1. wurtzite aluminium nitride (P6$_3$mc, No. 186), $\mathrm{Ga_{Al}}$-$\mathrm{Zn_{Al}}$ associate, charge +1, spin 1, about Cs symmetry, nucleus: N with 3 Al at 1.91 Å and 1 Zn at 2.15 Å, with the most spin: PBEsol on HSE06 geometries ¹⁴N isotropic hyperfine coupling constant 4.39 MHz, ¹⁴N dipolar HFCC A$_{dip}$ (A∥ = A$_{iso}$ + 2A_dip) 7.63 MHz, quadrupolar coupling constant C$_Q$ for nitrogen-14 3.08 MHz, integrated spin magnetization in the atom's Voronoi volume 0.368 electrons